First-principles data

## polar-oriented GaN with SiO2 overlayers, O atom (bonded to 1 Si at 1.59 Å and 1 Ga at 1.80 Å with an angle of 126°; 4.1 Å from the defect's centre; 0.9 Å into the amorphous SiO2 from the interface at the Ga face (0001) of GaN) at an N vacancy with added O (charge 0; spin moment 1 μB; 1.4 Å into the GaN from the interface at the Ga face (0001) of GaN) in a stack
HSE06 ΔSCF results
remark: atoms' shifts narrowly missed their lab check; one small model of the interface; the mean of any spin-split line
core-level O 1s binding-energy shift (relative to the mean line inside the amorphous SiO2 without the defect): -1.60 eV

## HfO2/SiO2 on a (001)-oriented silicon substrate, O atom (bonded to 2 Si at 1.60 to 1.61 Å with an angle of 135°; 4.0 Å from the defect's centre; 2.3 Å into the amorphous SiO2 from the SiO2/HfO2 interface nearest the channel's lower face) at an O vacancy (charge 0; 2.5 Å into the amorphous SiO2 from the Si/SiO2 interface at the channel's lower face) in a stack
PBEsol ΔSCF on HSE06 geometries results
remark: atoms' shifts narrowly missed their lab check; one small model of the interface; atoms move off their sites
core-level O 1s binding-energy shift (relative to the mean line inside the amorphous SiO2 on the channel's upper face without the defect): 0.12 eV
initial-state part of the O 1s shift (relative to the mean line inside the amorphous SiO2 on the channel's upper face without the defect): 0.06 eV
final-state (screening) part of the O 1s shift (relative to the mean line inside the amorphous SiO2 on the channel's upper face without the defect): 0.06 eV

## all-amorphous HfO2-on-InGa3Zn2O8 stack, O atom (bonded to 2 Ga at 1.80 to 1.91 Å and 1 Zn at 1.95 Å; 2.7 Å from the defect's centre; 5.6 Å into the amorphous InGa3Zn2O8 from the other interface) at an O vacancy with added N (charge 0; spin moment 1 μB; 6.4 Å into the amorphous InGa3Zn2O8 from the interface) in a stack
HSE06 ΔSCF results
remark: atoms' shifts narrowly missed their lab check; one small model of the interface; the mean of any spin-split line
core-level O 1s binding-energy shift (relative to the mean line inside the amorphous InGa3Zn2O8 without the defect): -0.05 eV

## In-Ga-Zn oxide (amorphous, 2:3:1 metal atomic ratio), O atom (of a hydroxyl; neighbours Zn at 1.94 Å (which has 5 O), In at 2.05 Å (6 O), In at 2.52 Å (6 O); H at 1.004 Å; 1.0 Å from the defect) at interstitial H (charge -1; as a hydroxyl; nearest metals Ga at 2.3 Å, Zn at 2.5 Å, In at 2.6 Å, Ga at 3.1 Å and In at 3.1 Å)
r2SCAN ΔSCF results
remark: a learned potential made the glass; metals trap two of the electrons, and in HSE06 such forms are almost never as stable as charge +1; includes a lasting rearrangement of the glass; without the cell's charged background, about 0.2 eV higher per unit of positive charge
core-level O 1s binding-energy shift (relative to its element's mean in the defect-free film): 1.09 eV